Pd_Pt (next to 6 Te) in mitrofanovite Pt3Te4 (16.7% Pd doping) was studied in rVV10, where its density of states within about 0.4 eV of the Fermi level equals 0.402 states/eV per atom. Within vdW-DF3-opt2, Cu_In in InTe (Fm-3m) (sublattice concentration 1/16) is found to have a density of states within about 0.4 eV of the Fermi level of 0.413 states/eV per atom. Within DFT (LDA), Sn substituting for In (site 1 of 3) in In3Ga3P2Sb4 (Cm) (1 in 9) is found to have a density of states within about 0.4 eV of the Fermi level of 0.138 states/eV per atom. A neutral Ge vacancy in Ti3Ir2Ge3 (P-62m) (24-atom cell) was studied in DFT (LDA) (remark: doubtful: the average over energy may be far from the value at the Fermi level itself, and can even change the other way), where its density of states within about 0.4 eV of the Fermi level equals 0.699 states/eV per atom. Ag_Au^× in HfAuAg (P4/nmm) (supercell of 24 atoms) was studied in MN12-L, where its density of states within about 0.4 eV of the Fermi level equals 0.380 states/eV per atom. Within BEEF-vdW, Ga_Si in Zr3C2Si (P63/mmc) (sublattice concentration 1/8) is found to have a density of states within about 0.4 eV of the Fermi level of 0.285 states/eV per atom. Vac_Pt^× in CoPtNiSi6 (P3m1) (supercell of 36 atoms) was studied in DFT-HSE06, where its density of states within about 0.4 eV of the Fermi level equals 0.176 states/eV per atom. Fe5NiIr5Ga (P1) was studied in DFT-HSE06 (remark: not the ground state), where its density of states within about 0.4 eV of the Fermi level equals 0.396 states/eV per atom, its spin polarisation near the Fermi level equals -20.06 % and its largest spin moment on one atom equals 3.488 μB. AuCu6Sn5 (P-6m2) was studied in DFT-PBEsol, where its density of states within about 0.4 eV of the Fermi level equals 0.371 states/eV per atom. Br_S (6-fold site) in Nb3S4 (P63/m) (6.25% Br doping) was studied in SOGGA11, where its density of states within about 0.4 eV of the Fermi level equals 0.417 states/eV per atom. Within DFT (LDA), In_Sn (site 1 of 3) in Fe5Sn7 (I4mm) (sublattice concentration 1/21) is found to have a density of states within about 0.4 eV of the Fermi level of 0.748 states/eV per atom, a spin polarisation near the Fermi level of -29.65 %, a net spin moment of the cell of 31.7 μB and a largest spin moment on one atom of 2.385 μB. Ti3Ta2NbRu6 (P4mm) was studied in optB88-vdW, where its density of states within about 0.4 eV of the Fermi level equals 1.088 states/eV per atom. Ta_Hf (6-fold site) in Hf3Ge2 (P4/mbm) (16.7% Ta doping) was studied in DFT-PBEsol, where its density of states within about 0.4 eV of the Fermi level equals 0.577 states/eV per atom. Within DFT-HSE06, ordered SrZn2Ge0.5Si1.5 (P-4m2) is found to have a density of states within about 0.4 eV of the Fermi level of 0.171 states/eV per atom. Within optB88-vdW, Y2Pt3AlSi4 (P-4m2) is found to have a density of states within about 0.4 eV of the Fermi level of 0.291 states/eV per atom. Mo_Au in beta-Ti3Au (Pm-3n) (25% Mo doping) was studied in SCAN, where its density of states within about 0.4 eV of the Fermi level equals 1.199 states/eV per atom. Within DFT-r2SCAN, Vac_Ni^× (10-fold site) in Ni3Si4 (P-1) (supercell of 35 atoms) is found to have a density of states within about 0.4 eV of the Fermi level of 0.318 states/eV per atom. Within DFT-r2SCAN, Ca_Cu in T′-La2CuO4 (sublattice concentration 1/5) (remark: doubtful: a missing or small moment may come from starting with too little spin, or none) is found to have a density of states within about 0.4 eV of the Fermi level of 0.079 states/eV per atom. HfZrTiTe6 (P3m1) was studied in r2SCAN+SOC, where its density of states within about 0.4 eV of the Fermi level equals 0.345 states/eV per atom. Vac_Mo^× in Ti4MoNi (P4/mmm) (supercell of 24 atoms) was studied in DFT-r2SCAN, where its density of states within about 0.4 eV of the Fermi level equals 1.230 states/eV per atom. ScTi15Ni8 (R-3m) was studied in DFT-PBEsol, where its density of states within about 0.4 eV of the Fermi level equals 1.400 states/eV per atom. Bi_Nb in Nb4O5 (P42/nmc) (sublattice concentration 1/16) was studied in DFT-HSE06, where its density of states within about 0.4 eV of the Fermi level equals 0.180 states/eV per atom. Pb_Sn in Pt2Sn3 (R-3c) (sublattice concentration 1/18) was studied in rev-vdW-DF2, where its density of states within about 0.4 eV of the Fermi level equals 0.429 states/eV per atom. Within DFT-r2SCAN, Pd_In^× in SrPd2InSi (P4/nmm) (supercell of 30 atoms) is found to have a density of states within about 0.4 eV of the Fermi level of 0.487 states/eV per atom. Within DFT-PBEsol, Ti_V (site 2 of 2) in Ta2WV3C6 (P-1) (sublattice concentration 1/6) is found to have a density of states within about 0.4 eV of the Fermi level of 0.411 states/eV per atom. Vac_Cu^× in IrCuIn4 (P4/mmm) (supercell of 24 atoms) was studied in r2SCAN+rVV10, where its density of states within about 0.4 eV of the Fermi level equals 0.427 states/eV per atom. Within DFT-PBEsol, Vac_Si^× (site 2 of 4) in ordered Sn0.0625Ge0.6875Si0.25 (P1) (supercell of 32 atoms) is found to have a density of states within about 0.4 eV of the Fermi level of 0.184 states/eV per atom. ordered CaAl0.5Ga3.5 (C222) was studied in optB88-vdW, where its density of states within about 0.4 eV of the Fermi level equals 0.255 states/eV per atom. Sc4Ir2In (R-3m) was studied in r2SCAN+SOC, where its density of states within about 0.4 eV of the Fermi level equals 0.517 states/eV per atom. Within DFT-r2SCAN, Cr_Pt^× in CrPt2 (Fmmm) (supercell of 36 atoms) is found to have a density of states within about 0.4 eV of the Fermi level of 0.647 states/eV per atom, a spin polarisation near the Fermi level of 2.41 %, a net spin moment of the cell of 3.079 μB and a largest spin moment on one atom of 3.239 μB. Ag_Ge in beta-MoGe2 (I4/mmm) (sublattice concentration 1/18) was studied in HSE12s, where its density of states within about 0.4 eV of the Fermi level equals 0.315 states/eV per atom. Within TASK, Ti3GaN (R-3m) is found to have a density of states within about 0.4 eV of the Fermi level of 0.969 states/eV per atom.